According to HSE06-D3(BJ)//r2SCAN+rVV10, the reaction Mo(cht)(CO)2* + H2 → Mo(cht)(CO)2(H2) (which leaves the surface) on a-HfO2:OH (6.7 per nm²) with Mo(cht)(CO)2* from the Mo(cht)(CO)3 → Mo(cht)(CO)2* + CO step (1.19 nm² cell) (remark: not checked against measurements; a higher saddle may lie on the way; one patch of a glass that a learned potential made; the precursor's own reaction is doubtful; the reference surface relaxed to a lower form; the surface rearranged as it relaxed) has an activation barrier (from the adsorbed state) of 0.75 eV and a transition-state energy (relative to the separated reactants) of 0.62 eV.